{"compound": "RbIrTe2 (rubidium iridium telluride)", "space_group": "No. 166", "method": "GGA-PBEsol", "shear modulus (Hill average) [GPa]": 26.82, "Young's modulus (Hill average) [GPa]": 68.05, "elastic constant C11 [GPa]": 119.7, "elastic constant C12 [GPa]": 36.52, "elastic constant C13 [GPa]": 28.45}